potassium ditungstate(0 1 0) surface (No. 14), thickness t = 6.9 Å by DFT-HSE06 → IP 6.43 eV
MgGa2GeO6 (C2/c), (100) surface, 8.3 Å film by HSEsol → IP 8.54 eV
barium magnesium fluoride(0 1 0) surface (No. 63), thickness t = 7.2 Å by r2SCAN-L → IP 8.11 eV
In₃SeF₇, F-site Br (site 1 of 3) in a sheet, substituted fraction x = 1/21 by r2SCAN+rVV10 (remark: doubtful) → IP 7.87 eV
NaCd2InS4 (I-42m), (100) surface, 9.0 Å film by DFT (LDA) → IP 5.66 eV
SrLaAuSTe₂(0 1 0) surface (No. 63), thickness t = 7.2 Å by TM → IP 4.11 eV
TiSiC₂(1 0 0) surface (No. 115), thickness t = 11.1 Å by DFT-PBEsol → IP 4.40 eV
Sn₂PtSe₆ (No. 162), ultrathin sheet, layer number N = 1 by rVV10 → IP 6.14 eV
FrGaSSe(1 0 0) surface (No. 2), thickness t = 16.6 Å by DFT-PBEsol → IP 5.20 eV
BaSrAgBi(1 1 0) surface (No. 216), thickness t = 5.7 Å by HSEsol → IP 2.92 eV
CuAsSe₂, (100)-oriented slab, ca. 8 Å thick, in the ordered crystal's own setting, outermost As sites occupied by Sb by DFT-r2SCAN → IP 4.74 eV
PbClI (No. 156), ultrathin sheet, thickness of 4 layers by DFT (LDA) (remark: doubtful) → IP 6.23 eV
Ca₂MgAsSb(1 0 0) surface (No. 36), thickness t = 4.4 Å by DFT-HSE06 → IP 3.79 eV
In₆PSb₅(1 1 0) surface (No. 12), thickness t = 7.9 Å by DFT-PBEsol → IP 4.34 eV
MgZrN₂(1 0 1) surface (No. 141), thickness t = 16.0 Å by r2SCAN+SOC → IP 4.31 eV
Mg₂CdZnO₄(1 0 0) surface (No. 121), thickness t = 7.1 Å by DFT-PBEsol → IP 6.09 eV
Hf₃TiS₅Se₃ (No. 8), ultrathin sheet, thickness of 2 layers by rVV10 → IP 5.92 eV
α-OsP4 (P21/c), (010) surface, 18.7 Å film by r2SCAN+SOC → IP 5.54 eV
BeZn2S3 (Imm2), (010) surface, 11.0 Å film by r2SCAN+D3(BJ)-ATM → IP 6.23 eV
SnI₂O₆F₂ (No. 4), ultrathin sheet, layer number N = 1 by r2SCAN+D3(BJ) → IP 7.65 eV
chromium silicon telluride (No. 148), ultrathin sheet, thickness of 2 layers by DFT-HSE06 → IP 5.35 eV
germanium disulfide(0 1 0) surface (No. 43), thickness t = 9.4 Å by DFT-HSE06 → IP 7.00 eV
ScAgF₄(0 1 0) surface (No. 14), thickness t = 7.8 Å by HISS → IP 8.36 eV
BaCaPb(1 0 1) surface (No. 129), thickness t = 17.8 Å by DFT-r2SCAN → IP 3.78 eV
calcium zirconate(10-11) surface (No. 148), thickness t = 9.2 Å by TASK → IP 5.20 eV
SrBiO2Cl (P21/m), (010) surface, 4.2 Å film by DFT-PBEsol → IP 5.83 eV
Ga₂AlAs₃(1 0 0) surface (No. 5), thickness t = 12.0 Å by PBEsol+D3 → IP 4.99 eV
Ga5N2As2Sb (R3m), (11-20) surface, 3.7 Å film by DFT-r2SCAN → IP 5.52 eV
WMoTe₄ (No. 35), ultrathin sheet, layer number N = 1 by rev-vdW-DF2 → IP 4.83 eV
SrInAlTe₄, (100)-oriented slab, ca. 12 Å thick, in the ordered crystal's own setting, outermost Te sites occupied by Se by DFT (LDA) → IP 5.67 eV
Ba4As2O (I4mm), (100) surface, 10.1 Å film by N12-SX → IP 2.03 eV
InGaSeTe (No. 156), ultrathin sheet, layer number N = 1 by r2SCAN+D3(BJ) (remark: doubtful) → IP 5.46 eV